First-principles data

- clean NiAl(110), C atom (bonded to 3 H and Al; one of 2 alike) of intact adsorbed AlMe2Cl, coverage 1.08 per nm²: r²SCAN on r²SCAN+rVV10 geometries Bader charge on C in the ground state -0.72 e, Q$_{Bader}$ of C (final state, incl. core-hole charge) -1.38 e, core-hole-induced increase in the adsorbate's Bader electron count (overestimates CT) 0.37, spread of the C 1s initial-state shifts across like atoms (highest minus lowest) 0.09 eV
- β-carborundum, Sr$_\text{C}$: r²SCAN with HSE06 band edges (remark: not converged with the cell's size) E(+2/+1) - E$_{VBM}$ 1.56 eV, E$_{CBM}$ - E(+2/+1) 0.66 eV
- rhombohedral antimony tritelluride in R$\bar{3}$m, P$_\text{Te}$, on the 6c site with 3 Sb neighbours at a mean 3.00 Å: r²SCAN+rVV10 phosphorus Bader net charge at a total defect charge of -1 -0.64 e
- lutetium-doped wurtzite AlN (16.7% of cation sites), (0001) film at 0% biaxial strain, one quasi-random Al40Lu8N48 cell: DFT (LDA) (remark: the same calculation in r2SCAN+rVV10 missed its lab check) ε$_{∞}$ perpendicular to c 4.97, ε∞ (E ∥ c) 5.18
- interstitial O in amorphous In-Ga-Zn-O with an In:Ga:Zn atomic ratio of 3:1:1, at a site where it rests at charge 0 as a peroxide ion, with O bonded to In at 2.16 Å, In at 2.19 Å, and O bonded to In at 2.16 Å, In at 2.19 Å, Zn at 2.48 Å, Fermi level at the conduction band minimum, against ½O2: DD-PBE0 (remark: a learned potential made the glass; not checked against measurements, and a related check on crystals missed; a single hole may be bound too weakly; one site in one model) charged-state formation energy (q = -1) 0.04 eV
- the gas-phase ligand exchange Nb((CH3)3CN)(N(CH3)2)3 + AlCl3 → Nb((CH3)3CN)(N(CH3)2)2Cl + Al(N(CH3)2)Cl2: ωB97M-V//ωB97X-D3(BJ) (remark: not checked against measurements) Δ$_{r}$H(298 K) -47.9 kJ/mol, reaction free energy ΔG at 100 °C and 1 bar -53.2 kJ/mol, reaction free energy ΔG at 200 °C and 1 bar -54.5 kJ/mol, reaction free energy ΔG at 300 °C and 1 bar -55.8 kJ/mol, reaction free energy ΔG at 400 °C and 1 bar -57.0 kJ/mol
- rutile TiO2 with 1 C for Ti in 8 formula units, stress-free, space group Cm: DD-PBE0 on r²SCAN+rVV10 geometries (remark: not checked against measurements) calculated E$_{gap}$ 3.60 eV
- the gas-phase reaction ZrH → Zr + H: a collision-limit estimate on ωB97M(2)//PBE0-D3(BJ) (remark: not checked against measurements; spin-orbit coupling is treated only roughly; a ground state's spin is unsure) log10 k$_{∞}$ (s⁻¹), upper bound, 200 °C -12.1, log10 k$_{∞}$ (s⁻¹), upper bound, 300 °C -7.4, log10 k$_{∞}$ (s⁻¹), upper bound, 400 °C -4.1
- monoclinic HfO$_{2}$($\bar{1}$11) hydroxylated to 2.3 OH/nm² at terminal sites and 2.3 OH/nm² at bridging sites, reaction SiMe3(NMe2) → SiMe3* + NMe2* (with further changes of bonds; SiMe3(NMe2) = (dimethylamino)trimethylsilane), 1.31 nm² cell, gas at 10 Pa: transition-state theory on optB88-vdW//r²SCAN+rVV10 (remark: r2SCAN+rVV10 missed its lab check on sticking probabilities; a lower path may exist; other bonds change too; with estimated vibrations) log10(net TOF / s⁻¹) at 150 °C, without competing reactions -4.8, log10(net TOF / s⁻¹) at 250 °C, without competing reactions -4.5, log10(net TOF / s⁻¹) at 350 °C, without competing reactions -4.3, log10(net TOF / s⁻¹) at 450 °C, without competing reactions -4.1
- α-titanium, (v$_\text{Ti}$–Ga$_\text{Ti}$) defect complex, in the lowest form on its migration path: DFT-r2SCAN on-site magnetic moment of the solute 0.0 μ_B, difference in total spin moment between the defective and perfect supercells, M(defect) − M(perfect) 0.9 μ_B
- clean Al(110) surface after uptake of 4.4 S atoms/nm², reaction H2S(g) → S(surface) + H2(g), 0.90 nm² cell: rev-vdW-DF2//r²SCAN+rVV10 (remark: r2SCAN+rVV10 missed its lab check; a rebuilt layer, which a real surface needn't reach) mean differential reaction energy over the range from zero to this coverage -1.82 eV
- bare β-Si3N4(0001), S atom (in C2H5S; bonded to C, and to N and Si of the surface) of reacted EtSH (split into C2H5S (on N and Si) and H (on Si)), coverage 0.67 per nm²: PBEsol ΔSCF on r²SCAN+rVV10 geometries (remark: its lab check passed, but had no case like this; the surface is metastable, as it has a lower form; other products may be lower) S 2p3/2 core ionization energy (relative to the vacuum level of the surface with no adsorbate, calibrated using one experimental peak) 170.51 eV
- an O vacancy near the interface of Hf0.5Zr0.5O2/SiO2 on Si(001), 2.2 Å into the amorphous SiO2 from interface 1, the upper (001) face of Si against SiO2, at a site bonded to 2 Si: HISS (remark: one site in one model; not converged with the cell's size; the same calculation in HSE06 missed its lab check) U_eff (q = +1) -0.04 eV
- two-atom system of uncharged Cu and Re in free space, lowest electronic state found, the interaction energy over the bare nuclei's repulsion: scalar-relativistic r²SCAN (remark: not checked against measurements; lacks spin-orbit coupling, which matters here) Coulomb screening factor for atoms 1 Å apart 0.00476, Coulomb screening factor for atoms 1.1 Å apart 0.00320, Coulomb screening factor for atoms 1.2 Å apart 0.00216, Coulomb screening factor for atoms 1.3 Å apart 0.00145, Coulomb screening factor for atoms 1.4 Å apart 0.000970, Coulomb screening factor for atoms 1.5 Å apart 0.000639
- Ag (elemental silver) in Fm$\bar{3}$m, Cu replacing Ag at the peak of the γ-surface path for a 1/6[11$\bar{2}$] displacement on (111): PBEsol on r²SCAN geometries (remark: not checked against measurements) segregation energy at the site closest to the fault plane (negative = bound) 0.009 eV, ΔE$_{seg}$ (most favorable site near the fault, negative = segregation favored) 0.001 eV
- reaction WCl$_{3}$Br(g) + e⁻ → WCl$_{3}$(g) + Br⁻(g): PBE0-D3(BJ)//ωB97X-D3(BJ) (remark: not checked against measurements) 0 K thermochemical threshold energy -0.01 eV
- the aqueous cleavage of the Si-N bond of Si(NHSiH3)2(OH)-NHSiH3 (a cluster model of silicon nitride) by water (helped by ethylenediamine), 3 further explicit waters, etchant at 1 mol/L, associative path: ωB97M-V/C-PCM//B3LYP-D4 (remark: this method missed its lab check) free energy of the pre-reaction complex with respect to the isolated reactants at 25 °C 15.2 kJ/mol, relative Gibbs energy of TS1 (Si-O formation, 25 °C, separated reactants taken as zero) 62.8 kJ/mol, ΔG(INT1, adduct) at 25 °C relative to separated reactants 59.1 kJ/mol, ΔG of the second intermediate vs. separated reactants (adduct, 25 °C) 45.4 kJ/mol, TS3 free energy referenced to the free reactants (H transfer, 25 °C) 67.8 kJ/mol, relative Gibbs energy of intermediate 3 (adduct, 25 °C, separated reactants = 0) 26.4 kJ/mol
- W in Im-3m, free-standing 0.8 nm diameter [110] nanowire, 14 atoms per repeat: PBEsol + non-self-consistent spin-orbit coupling on rescaled r²SCAN geometries (remark: functionals differ widely on its moments) Fermi-level DOS per atom 1.06 states/(eV atom)
- amorphous Ga-Zn oxide (Ga:Zn = 2:1), O atom (neighbours Ga at 1.79 Å (which has 4 O), Zn at 1.93 Å (4 O), Zn at 1.98 Å (5 O); 2.39 Å from the defect) at interstitial H (charge 0; as H on metal; nearest metals Zn at 1.7 Å, Ga at 1.9 Å, Ga at 2.6 Å, Zn at 2.8 Å and Ga at 3.4 Å): HSE06 on r²SCAN geometries (remark: a learned potential made the glass; the structure isn't a minimum in HSE06; this form is never the stable one in HSE06) s contribution to the local spin moment in the PAW sphere 0.005 electrons, on-site p spin magnetisation within the PAW radius 0.065 electrons
- fragmentation of surface-bound Al(CH3CH(CH2)CH3)Cl2 into AlCl2 and CH3CH(CH2)CH3 adsorbates on the aluminum-terminated (110) facet of Al3Ta: harmonic transition-state theory on r²SCAN+rVV10//rev-vdW-DF2 (remark: the same calculation in rev-vdW-DF2 missed its lab check on barriers) log10 of the forward rate constant in s⁻¹ at 200 °C 6.5, log10 of the forward rate constant in s⁻¹ at 300 °C 7.9, log10 of the forward rate constant in s⁻¹ at 400 °C 8.6, log10 k$_{b}$ (s⁻¹ per site, unit coverages) at 300 °C 13.1, log10 of the reaction probability per gas-surface collision at 300 °C 0.0
- Ge(110):Cl, reaction GeH4(g) + Cl* → GeH3* + HCl(g) (exchange with a surface group; the two bonds swap partners) at a surface Ge atom, 1.36 nm² cell: rev-vdW-DF2//r²SCAN+rVV10 (remark: not checked against measurements; includes the strain of a crowded layer) surface reaction barrier from the adsorbed reactant, E$_{act}$ 2.25 eV, energy of the transition state above the separated reactants 1.99 eV
- bare Mo(110) slab, reaction [C4H9O3P]H* + Mo(NtBu)2(NMe2)2 → [C4H9O3P]Mo(NtBu)2(NMe2)* + HNMe2 (Mo(NtBu)2(NMe2)2 = bis(tert-butylimido)bis(dimethylamido)molybdenum) at a full inhibitor layer of butylphosphonic acid (bound by BuPO3H2 → PC4H10O3* + ½ H2; 5.9 per nm²), 1.54 nm² cell, gas at 10 Pa: transition-state theory on rev-vdW-DF2//r²SCAN+rVV10 (remark: not checked against measurements; from a constrained structure, not a true saddle; the final products' energy is unknown; with estimated vibrations) log10(net TOF / s⁻¹) at 150 °C, without competing reactions -76.9, log10(net TOF / s⁻¹) at 250 °C, without competing reactions -63.5, log10(net TOF / s⁻¹) at 350 °C, without competing reactions -54.3
- the gas-phase oxidative addition Ni(CO)3 + H2 → NiH2(CO)3: PBE0-D3(BJ)//ωB97X-D3(BJ) (remark: the same calculation in ωB97M-V missed its lab check on transition metals' reaction enthalpies; a species has a lower, rearranged form; the path may end in a higher isomer of the product) Δ$_{r}$H(298 K) 58.3 kJ/mol
- the reaction N2H4* + F* → NH2NH* + HF* on Ir(111) precovered with 7.8 F per nm², 1.03 nm² cell: harmonic transition-state theory on optB88-vdW//rev-vdW-DF2 (remark: the same calculation in rev-vdW-DF2 missed its lab check on clean surfaces' barriers; a lower minimum lies just before the saddle; may be too fast, as any rise to the separated fragments isn't counted) log10 of the forward rate constant in site⁻¹ s⁻¹ at 200 °C and unit coverages 7.9, log10 of the forward rate constant in site⁻¹ s⁻¹ at 300 °C and unit coverages 8.9, log10 of the forward rate constant in site⁻¹ s⁻¹ at 400 °C and unit coverages 9.5